Crystal, Space group, Functional, Result
orthorhombic FeIr5Al6, Cmmm, r²SCAN, interband imaginary permittivity ε″ at 0.5 eV 21; interband imaginary permittivity ε″ at 0.75 eV 13; interband imaginary permittivity ε″ at 1 eV 10; interband imaginary permittivity ε″ at 1.25 eV 14; interband imaginary permittivity ε″ at 1.5 eV 16; interband imaginary permittivity ε″ at 2 eV 14
hexagonal IrGe, P63/mmc, r²SCAN, interband imaginary permittivity ε″ at 0.5 eV 3.9; interband imaginary permittivity ε″ at 0.75 eV 6.9; interband imaginary permittivity ε″ at 1 eV 15; interband imaginary permittivity ε″ at 1.25 eV 22; interband imaginary permittivity ε″ at 1.5 eV 28; interband imaginary permittivity ε″ at 2 eV 19
hexagonal HoNiAl, P-62m, r²SCAN, interband imaginary permittivity ε″ at 0.5 eV 51; interband imaginary permittivity ε″ at 0.75 eV 38; interband imaginary permittivity ε″ at 1 eV 30; interband imaginary permittivity ε″ at 1.25 eV 25; interband imaginary permittivity ε″ at 1.5 eV 15; interband imaginary permittivity ε″ at 2 eV 21
Pd9PtAl2, P4/mmm, r²SCAN, interband imaginary permittivity ε″ at 3 eV 11; interband imaginary permittivity ε″ at 5 eV 5.3
tetragonal Ta6MoPt, I4/mmm, r²SCAN, interband imaginary permittivity ε″ at 0.5 eV 83; interband imaginary permittivity ε″ at 0.75 eV 57; interband imaginary permittivity ε″ at 1 eV 47; interband imaginary permittivity ε″ at 1.25 eV 40; interband imaginary permittivity ε″ at 1.5 eV 35; interband imaginary permittivity ε″ at 2 eV 27
HfZr3S6, C2/m, r²SCAN, interband imaginary permittivity ε″ at 3 eV 5.0; interband imaginary permittivity ε″ at 5 eV 8.1
Sc3PdIn3Ge2, P-62m, r²SCAN, interband imaginary permittivity ε″ at 0.5 eV 21; interband imaginary permittivity ε″ at 0.75 eV 20; interband imaginary permittivity ε″ at 1 eV 25; interband imaginary permittivity ε″ at 1.25 eV 23; interband imaginary permittivity ε″ at 1.5 eV 23; interband imaginary permittivity ε″ at 2 eV 23
tetragonal YCu2F8, I422, r²SCAN, interband imaginary permittivity ε″ at 0.5 eV 0.06; interband imaginary permittivity ε″ at 0.75 eV 0.00; interband imaginary permittivity ε″ at 1 eV 0.01; interband imaginary permittivity ε″ at 1.25 eV 0.20; interband imaginary permittivity ε″ at 1.5 eV 0.52; interband imaginary permittivity ε″ at 2 eV 0.11
tetragonal Sc2CoNiGa10, P4/mmm, r²SCAN, interband imaginary permittivity ε″ at 3 eV 21; interband imaginary permittivity ε″ at 5 eV 9.0
Pr4CuBr5, C2/m, r²SCAN+rVV10, interband imaginary permittivity ε″ at 3 eV 3.2; interband imaginary permittivity ε″ at 5 eV 2.8
monoclinic Zr2Mo3Si4, P21/c, r²SCAN, interband imaginary permittivity ε″ at 3 eV 14; interband imaginary permittivity ε″ at 5 eV 11
orthorhombic Sr2Ga2Sn3, Cmcm, r²SCAN, interband imaginary permittivity ε″ at 0.5 eV 69; interband imaginary permittivity ε″ at 0.75 eV 49; interband imaginary permittivity ε″ at 1 eV 36; interband imaginary permittivity ε″ at 1.25 eV 26; interband imaginary permittivity ε″ at 1.5 eV 23; interband imaginary permittivity ε″ at 2 eV 19
Sr2Pd4SnSb3, P-4m2, r²SCAN, interband imaginary permittivity ε″ at 0.5 eV 65; interband imaginary permittivity ε″ at 0.75 eV 34; interband imaginary permittivity ε″ at 1 eV 22; interband imaginary permittivity ε″ at 1.25 eV 19; interband imaginary permittivity ε″ at 1.5 eV 14; interband imaginary permittivity ε″ at 2 eV 7.7
tetragonal Ca3Rh2Cu, P4/mmm, r²SCAN, interband imaginary permittivity ε″ at 3 eV 4.7; interband imaginary permittivity ε″ at 5 eV 6.5
tetragonal Ti2NiIr2AuAl2, P-4m2, r²SCAN, interband imaginary permittivity ε″ at 0.5 eV 37; interband imaginary permittivity ε″ at 0.75 eV 29; interband imaginary permittivity ε″ at 1 eV 31; interband imaginary permittivity ε″ at 1.25 eV 32; interband imaginary permittivity ε″ at 1.5 eV 33; interband imaginary permittivity ε″ at 2 eV 24
tetragonal Ti5SbP2, I4/mcm, r²SCAN, interband imaginary permittivity ε″ at 0.5 eV 56; interband imaginary permittivity ε″ at 0.75 eV 58; interband imaginary permittivity ε″ at 1 eV 45; interband imaginary permittivity ε″ at 1.25 eV 30; interband imaginary permittivity ε″ at 1.5 eV 25; interband imaginary permittivity ε″ at 2 eV 18
tetragonal YPtZnGe2, I-4m2, r²SCAN, interband imaginary permittivity ε″ at 0.5 eV 1.9; interband imaginary permittivity ε″ at 0.75 eV 13; interband imaginary permittivity ε″ at 1 eV 30; interband imaginary permittivity ε″ at 1.25 eV 43; interband imaginary permittivity ε″ at 1.5 eV 30; interband imaginary permittivity ε″ at 2 eV 19
cubic BaFeO3, -, r²SCAN+U, interband imaginary permittivity ε″ at 3 eV 8.2; interband imaginary permittivity ε″ at 5 eV 0.46
Ti6Ga2As, P-62m, r²SCAN, interband imaginary permittivity ε″ at 3 eV 16; interband imaginary permittivity ε″ at 5 eV 9.0
hexagonal PtZn2Ga, P63/mmc, r²SCAN, interband imaginary permittivity ε″ at 3 eV 18; interband imaginary permittivity ε″ at 5 eV 6.0
tetragonal BaZn2Ge2, I4/mmm, r²SCAN, interband imaginary permittivity ε″ at 0.5 eV 17; interband imaginary permittivity ε″ at 0.75 eV 13; interband imaginary permittivity ε″ at 1 eV 13; interband imaginary permittivity ε″ at 1.25 eV 19; interband imaginary permittivity ε″ at 1.5 eV 24; interband imaginary permittivity ε″ at 2 eV 23
rhombohedral SrHfP2, R3m, r²SCAN, interband imaginary permittivity ε″ at 0.5 eV 0.14; interband imaginary permittivity ε″ at 0.75 eV 3.2; interband imaginary permittivity ε″ at 1 eV 6.9; interband imaginary permittivity ε″ at 1.25 eV 14; interband imaginary permittivity ε″ at 1.5 eV 19; interband imaginary permittivity ε″ at 2 eV 14
orthorhombic Ca5LaAu6, Cmmm, r²SCAN, interband imaginary permittivity ε″ at 0.5 eV 76; interband imaginary permittivity ε″ at 0.75 eV 25; interband imaginary permittivity ε″ at 1 eV 12; interband imaginary permittivity ε″ at 1.25 eV 7.4; interband imaginary permittivity ε″ at 1.5 eV 6.2; interband imaginary permittivity ε″ at 2 eV 4.7
orthorhombic Ta3B4, Immm, r²SCAN, interband imaginary permittivity ε″ at 3 eV 15; interband imaginary permittivity ε″ at 5 eV 11